Within r2SCAN+rVV10 with HSE06 band edges, Mg (101̄0) (P6₃/mmc)/TaON (100) (P2₁/c) (remark: this method failed a lab check: a barrier's change between two metals on one substrate) is found to have a φBn of 0.404 eV and a φBp of 2.67 eV. Within a learned potential, on a structure that it relaxed and DFT didn't, C₂Hf₃Si (P6₃/mmc) (partner: Cu(001)) is found to have a Wad on Cu(001) (MLIP energies and geometry, not DFT-relaxed) of 3.77 J/m^2 and a ratio of work of adhesion to work of cohesion for the interface with Cu(001) (relaxed and evaluated with a machine-learning interatomic potential, without DFT relaxation) of 0.992. Within r2SCAN+rVV10 with HSE06 band edges, I4/mmm MoSi2(001) on P2/c InNbO4(010) (remark: this method failed a lab check: a barrier's change between two metals on one substrate) is found to have a φBn of 0.623 eV and a φBp of 4.25 eV. YPt₂ (100) (Fd3̄m)/MgSiAs₂ (101) (I4̄2d) was studied in r2SCAN+rVV10 with HSE06 band edges (remark: this method failed a lab check: a barrier's change between two metals on one substrate), where its φBn equals 0.671 eV and its φBp equals 1.09 eV. Within r2SCAN with HSE06 band edges, the interface between Ta₃Lu and a-HfO₂ (remark: a learned potential made the glass; doubtful) is found to have a φBp of 4.44 eV. Within r2SCAN+rVV10 with HSE06 band edges, Cu (110) (Fm3̄m)/SrBiO₃ (101̄) (P2₁/c) (remark: this method failed a lab check: a barrier's change between two metals on one substrate) is found to have a φBn of 0.0188 eV and a φBp of 1.07 eV. 1L-Cu₂WS₄/1L-BiOBr was studied in r2SCAN+rVV10 with HSE06 band edges, where its CBO (Cu₂WS₄ − BiOBr) equals 0.961 eV. TiRe (100) (Pm3̄m)/ZnIn₂Te₄ (100) (I4̄) was studied in r2SCAN+rVV10 with HSE06 band edges (remark: this method failed a lab check: a barrier's change between two metals on one substrate), where its φBn equals 1.08 eV and its φBp equals 0.362 eV.